Calculated properties

HSE06 hybrid DFT predicts that the (S_O–S_O) defect complex in monoclinic Ga2O3 (charge +1, spin 1/2, on the O site with 3 Ga at a mean 1.91 Å and the O site with 3 Ga at a mean 1.91 Å, about Ci symmetry, nucleus: O with 3 Ga at 1.84 to 1.93 Å, 3.15 Å from the atom with the most spin, mean of 2 alike) (remark: this charge is never the stable one) has a net p spin on the atom (in its PAW sphere) of 0.021 electrons. RPBE//rev-vdW-DF2 gives the reaction MoOF4(g) + 3/16 chd(g) → Mo(s) + 1/8 CF4(g) + CF2O(g) + 3/2 HF(g) (chd: 1,3-cyclohexadiene) (remark: this method missed its lab check, putting depositions too far uphill) an electronic reaction energy of 3.27 eV, a reaction free energy with each gas at 1 bar (200 °C) of 2.30 eV, a reaction free energy with each gas at 1 bar (300 °C) of 2.11 eV and a reaction free energy with each gas at 1 bar (400 °C) of 1.92 eV. LAK on r2SCAN geometries gives an O atom (bonded to 2 In and 2 Ga at 1.97 to 2.22 Å) in amorphous indium gallium zinc oxide with an atomic ratio of In:Ga:Zn = 2:3:1 (defect-free, melt-quenched sample 5) (remark: such values missed their lab check; a learned potential made the glass) a quadrupole coupling C_Q of ¹⁷O of 2.50 MHz. PBEsol on HSE06 geometries predicts that the (V_As–C_As) defect complex in GaAs (charge +1, spin 1/2, about Cs symmetry, nucleus: As with 4 Ga at 2.45 to 2.48 Å, 2.45 Å from the atom with the most spin, mean of 2 alike) (remark: this charge is never the stable one) has a quadrupole coupling eQVzz/h of ⁷⁵As of 29.1 MHz and a net spin on the atom (in its Voronoi cell) of 0.029 electrons. rev-vdW-DF2 gives in-diffusion of F at Ni-terminated δ-Ni2Si(100) (axes b < a < c, 1.9 F atoms/nm², from its most stable site on the surface to that up to 2.15 Å deep) (remark: not checked against measurements; rough, as the saddle is mainly a motion of other atoms; the saddle leads to a state with a displaced host atom) a zero-point correction to the barrier of -0.01 eV and a rate prefactor (300 °C) of 1.2e+12 s⁻¹. HSE06 hybrid DFT predicts that the (Sr_Zr–N_O) defect complex in monoclinic ZrO2 (P21/c) (charge +2, spin 1/2, on the O site with 3 Zr at a mean 2.09 Å, about C1 symmetry, nucleus: Zr with 7 O at 2.01 to 2.32 Å and 1 N at 2.63 Å, 2.63 Å from the atom with the most spin) has a quadrupole coupling eQVzz/h of ⁹¹Zr of 54.4 MHz, a field-gradient asymmetry η of 0.42, a net spin on the atom (in its Voronoi cell) of -0.001 electrons, a net s spin on the atom (in its PAW sphere) of 0.001 electrons and a net d spin on the atom (in its PAW sphere) of -0.002 electrons. PBE0-D3(BJ)/SMD//B3LYP-D4 gives the aqueous cleavage of the Hf-O bond of Hf(OH)3-OHf(OH)3 (a cluster model of HfO2) by H3PO4 (1 further explicit water, etchant at 1 mol/L, a path on which the metal first binds the new group) (remark: this method missed its lab check; includes the metal's uptake of water; the metal may hold too few waters; forms with a further bridge, which can be much lower, were left out) a Gibbs energy of the fourth transition state relative to the separated reactants (Hf-O breaks, 25 °C) of -62.1 kJ/mol and a Gibbs energy of the product complex relative to the separated reactants (25 °C) of -71.2 kJ/mol. HSE06 ΔSCF on r2SCAN geometries predicts that an O atom (of a hydroxyl; neighbours Ga at 1.91 Å (which has 5 O), In at 2.22 Å (5 O), Ga at 2.30 Å (5 O); H at 1.022 Å; 1.02 Å from the defect) at interstitial H (charge +1; as a hydroxyl; nearest metals Ga at 2.3 Å, In at 2.5 Å, In at 2.5 Å, Ga at 2.6 Å and Ga at 2.8 Å) in amorphous indium gallium zinc oxide with an atomic ratio of In:Ga:Zn = 1:4:1 (remark: a learned potential made the glass; without the cell's charged background, about 0.2 eV higher per unit of positive charge) has a core-level O 1s binding-energy shift (relative to its element's mean in the defect-free film) of 1.30 eV. r2SCAN ΔSCF gives Hf on Si's site next to Mg on Si's site in β-Si3N4 (P63/m) (charge -2, atom: Hf with 5 N at 1.89 to 2.70 Å, part of the defect) (remark: such values missed their lab check, which had only other elements; the frozen core may make Hf's shifts 10 to 20% too large) a core-level Hf 4f binding-energy shift (relative to Hf on Si's site at charge 0) of -1.48 eV, an initial-state part of the Hf 4f shift (relative to Hf on Si's site at charge 0) of -1.49 eV and a final-state (screening) part of the Hf 4f shift (relative to Hf on Si's site at charge 0) of 0.01 eV. HSE06 on r2SCAN geometries predicts that crystalline AlP (F-43m) containing 6.25 Zn_Al impurities per hundred Al sites (1.5×10²¹ cm⁻³) (periodic dopants in charge state q = 0, undoped lattice parameters from r2SCAN, w/o SOC) (remark: not checked against measurements) has a Fermi level below the valence band edge of 0.186 eV and a Fermi level below the conduction band edge of 2.395 eV. LAK on r2SCAN geometries gives an O atom (bonded to 3 In and 1 Zn; 2.84 Å from the defect) at an O vacancy (charge +2; the missing O was bonded to 2 In and 2 Zn; nearest metals Zn at 2.1 Å, In at 2.2 Å, In at 2.3 Å, Zn at 2.5 Å and Ga at 2.7 Å) in amorphous InGaZnO4 generated with a cooling rate of 3 K/ps (remark: such values missed their lab check; a learned potential made the glass; includes a lasting rearrangement of the glass) a quadrupole coupling C_Q of ¹⁷O of 1.40 MHz. r2SCAN+rVV10//rev-vdW-DF2 predicts that the reaction Al(CH3)2Cl* → Al(CH3)2* + Cl* on Al-terminated θ-CuAl2(001) precovered with 2.2 hfac per nm² (1.83 nm² cell, hfac: hexafluoroacetylacetonate) (remark: the same calculation in rev-vdW-DF2 missed its lab check on clean surfaces' barriers; the layer has a lower arrangement that the search missed; the surface itself rearranges; counts from the reactant's rearranged layer; the top may be too high, as its layer is in a higher form than the reactant's; the search may have missed a lower arrangement of the layer; any barrier to entering the layer is left out) has an energy of the transition state relative to the gas-phase reactant of -0.73 eV. HSE06 hybrid DFT gives the (Mn_Ga–Al_Ga) defect complex in GaN (charge -1, spin 5/2, about C1 symmetry, nucleus: Ga with 4 N at 1.90 to 1.96 Å, 3.2 Å from the atom with the most spin, mean of 2 alike) (remark: the isotropic part lacks core polarization) a principal ⁶⁹Ga hyperfine value (smallest in size) of 7.59 MHz, a principal ⁶⁹Ga hyperfine value (middle in size) of 8.41 MHz and a principal ⁶⁹Ga hyperfine value (largest in size) of 9.68 MHz. BEEF-vdW on rev-vdW-DF2 geometries gives an ordered monolayer of the alkene C10H20 (Ge-H* + R-CH=CH2 → Ge-CH2CH2R*, R = octyl) on Ge(111):H (1 H per topmost Ge) (4.81 molecules/nm², 2 per cell) (remark: this kind of calculation missed its lab check; such changes were mostly too negative) a change in work function on coating (the step in the vacuum level, with no band bending) of -0.89 eV. optB88-vdW//rev-vdW-DF2 gives the reaction MoH2Cp2* → MoHCp2* + H* on Si-terminated tetragonal MoSi2(112) precovered with 6.1 Cl per nm² (1.65 nm² cell) (remark: the same calculation in rev-vdW-DF2 missed its lab check on clean surfaces' barriers; the surface itself rearranges; the layer rearranges into a higher form than its reference, and a lower one may exist; the search may have missed a lower arrangement of the layer; may include a further rebuilding of the surface; getting through the layer probably has a higher barrier; it binds differently on the clean surface) an energy of the transition state less that on the clean surface, both relative to the gas of 0.43 eV. r2SCAN molecular dynamics gives one impact of a neutral 50 eV Ar atom on F/SiO2(101) (α-cristobalite, F coverage 4.9 nm⁻²) (normal incidence, aim point 0.1 Å from the highest-lying Si, line–atom distances 0.72 Å (F, 1.3 Å above top) and 0.10 Å (Si, 0.1 Å below top), 0 K slab, depth = distance below the highest host atom, negative when above) (remark: one trajectory, not a mean) a depth of the projectile (at 0.8 fs) of -4.47 Å, a depth of the projectile (at 5 fs) of -3.82 Å, a depth of the projectile (at 9.2 fs) of -3.17 Å, a depth of the projectile (at 13.5 fs) of -2.55 Å, a depth of the projectile (at 16.1 fs) of -2.22 Å and a depth of the projectile (at 19.2 fs) of -1.90 Å. LAK on r2SCAN geometries gives S_N-doped cubic BN (F-43m) at 6.25% N-site occupancy (5.3×10^21 cm^-3) (periodic dopants in charge state q = 0, undoped lattice parameters from r2SCAN, w/o SOC) (remark: not checked against measurements) a Fermi level above the conduction band edge (undoped host with as many electrons in jellium) of 1.112 eV. DD-PBE0 on r2SCAN geometries gives interstitial Ge in amorphous Ta3N5 (q = +4, mean over supercells) (remark: not checked against measurements; a learned potential made the glass; a lower path may be missing) a barrier to migrate 10 Å from its lowest site of 4.66 eV. DD-PBE0 on HSE06 geometries gives the (S_O–Li_Zn) defect complex in ZnO (charge 0, spin 1/2, about Cs symmetry, nucleus: S with 3 Zn at 2.28 to 2.30 Å and 1 Li at 2.43 Å, part of the defect and with the most spin) (remark: this charge is never the stable one; the isotropic part lacks core polarization) an isotropic ³³S hyperfine coupling a of 15.0 MHz and an axial ³³S hyperfine coupling b (A∥ = a + 2b) of 60.9 MHz. r2SCAN meta-GGA gives the (P_Si–P_C) defect complex in 4H-SiC (C_h–Si_k site pair, total magnetization 0 μ_B (q = +2) and 1 μ_B (q = +1)) (remark: one charge is never the lowest (negative U); the pair isn't bound at some charges; from an extrapolated curve; such values missed their lab check) a relaxation energy (charge +1, from the geometry of charge +2) of 0.47 eV and a Huang Rhys factor (charge +1, from the geometry of charge +2) of 10. optB88-vdW on rev-vdW-DF2 geometries gives an ordered monolayer of the carboxylic acid C13H26O2 (R-COOH → RCOO* + ½ H2, R = dodecyl) on clean Al(111) (3.63 molecules/nm², 1 per cell) (remark: this kind of calculation missed its lab check; such changes were mostly too negative; noisy by about 0.05 eV; a thicker slab binds a little more weakly) a change in work function on coating of -1.45 eV. r2SCAN meta-GGA gives C on Si's site with added F near the interface of SiO2 on the polar faces of 4H-SiC (3.2 Å into the 4H-SiC from interface 1, the Si face, (0001), of 4H-SiC against SiO2) (remark: one site in one model; its depth differs with its charge; not checked against measurements) a passivation reaction energy (negative if exothermic) exchanging atoms with F2 molecules (Fermi level at mid-gap of 4H-SiC) of -0.13 eV and a passivation reaction energy (negative if exothermic) from HF, releasing 1/2 H2 (Fermi level at mid-gap of 4H-SiC) of 2.69 eV. RPBE on r2SCAN+rVV10 geometries gives a shorted metal-ferroelectric-metal structure of Pca2_1 Hf0.5Zr0.5O2(001) with Ti-terminated TiN(111) as top and bottom electrodes (8 cation planes, ordered alloy model, TiN in the rock-salt structure strained to fit the film, abrupt interfaces with a single polar domain, P counted from cubic fluorite, top-interface first electrode plane with its metal swapped for Pt, polarized away from the top interface) (remark: not checked against measurements; an electrode reconstructed; the film became distorted at an interface) an out-of-plane electric field in the film (negative if it opposes the polarization) of -10.7 MV/cm. r2SCAN meta-GGA predicts that vacancy-mediated magnesium diffusion in hexagonal HfB2 (P6/mmm) (substituting for Hf, as a complex with a vacant Hf site) (remark: not checked against measurements; activation energies built on it missed their lab check) has a migration barrier (within the (001) plane) of 5.78 eV, a upper bound on the migration barrier (in all three dimensions) of 9.03 eV and a top of the highest hop in which the guest moves (above the lowest guest-vacancy pair) of 2.42 eV. RPBE//rev-vdW-DF2 gives SiBr3Cl adsorbed on Sc/Si-terminated ScSi(010) (axes c < a < b) (remark: the same calculation in rev-vdW-DF2 missed its lab check on binding energies) a harmonic free energy of adsorption at 10 Pa (200 °C) of -0.77 eV, a harmonic free energy of adsorption at 10 Pa (300 °C) of -0.52 eV and a harmonic free energy of adsorption at 10 Pa (400 °C) of -0.28 eV. r2SCAN meta-GGA gives an O atom (neighbours Ga at 1.81 Å (which has 4 O), In at 2.15 Å (6 O), In at 2.17 Å (4 O); 2.85 Å from the defect) at an O vacancy holding one H (charge -1; as H on metal; the missing O was bonded to 2 In, 1 Ga and 1 Zn; nearest metals Ga at 2.1 Å, In at 2.1 Å, Zn at 2.5 Å, In at 2.5 Å and In at 3.6 Å) in amorphous indium gallium zinc oxide with an atomic ratio of In:Ga:Zn = 3:2:1 (remark: such values missed their lab check; a learned potential made the glass; metals trap two of the electrons, and in HSE06 such forms are almost never as stable as charge +1; includes a lasting rearrangement of the glass) a quadrupole coupling C_Q of ¹⁷O of 4.93 MHz and a field-gradient asymmetry η of 0.32. optB86b-vdW on r2SCAN geometries gives Ta_Hf in cubic HfC (Fm-3m) (chemical potentials bounded by the elemental phases or spontaneous vacancy formation, competing compounds not considered) (remark: not checked against measurements) a solution energy (Hf-rich, Ta from bulk Ta) of -0.35 eV and a solution energy (C-rich, Ta from bulk Ta) of -1.77 eV. HSE06 on r2SCAN geometries gives a Zn atom (bonded to 4 O and 1 H; to 4 O without the defect; 1.93 Å from the defect) at interstitial H (charge -1; as H on metal; nearest metals Zn at 1.6 Å, Zn at 1.9 Å, In at 2.2 Å, Zn at 3.0 Å and Zn at 3.1 Å) in a-InZnO (In:Zn = 1:3) (remark: such values missed their lab check; a learned potential made the glass; usually not the lowest form at this charge) a quadrupole coupling C_Q of ⁶⁷Zn of 24.0 MHz. HSE06 on r2SCAN+rVV10 geometries predicts that a bilayer of GaSe-type GaInS2 (S-In-Ga-S from the bottom) on PtSe2 in AbC BaaB stacking (site order bottom to top, uppercase = anion, coherently strained layers) (remark: not checked against measurements) has a computed band gap of 1.96 eV. r2SCAN on r2SCAN+rVV10 geometries predicts that a Ga atom (bonded to 3 C, and to 3 Co of the surface) of intact adsorbed GaMe3 on clean Co(0001) (θ = 1.19 nm⁻²) (remark: at best metastable, as a reacted form is lower) has a Bader charge of Ga (ground state) of 1.01 e, a Bader charge of Ga (with the core hole, counting its charge) of 1.06 e and an adsorbate's gain of Bader electrons with the core hole (which overstates the charge transfer) of 0.79. CCSD(T)//ωB97X-D3(BJ) predicts that the gas-phase conversion of Ga(CH3)3 to Ga(CH3CH2O)(CH3)2 via protonolysis by CH3CH2OH with release of CH4 (remark: the same calculation in ωB97M-V missed its lab check on activation energies; its basis overbinds saddles with such heavy atoms, so the barrier is probably too low) has an activation enthalpy at 298 K (from separated reactants, singlet path) of 28.9 kJ/mol. r2SCAN ΔSCF on r2SCAN+rVV10 geometries predicts that a C atom (in CO; bonded to O, and to Ti of the surface) of the adsorbed product of the step CCTBA → CO* + C11H10Co2O5* (CCTBA dissociates at its Co-C bond) on bare TiN (100) substrate (θ = 0.86 nm⁻²) (remark: its lab check passed, but had no case like this; the product may have lower forms) has a core-level C 1s binding energy (from the Fermi level, calibrated to one measured line) of 285.92 eV.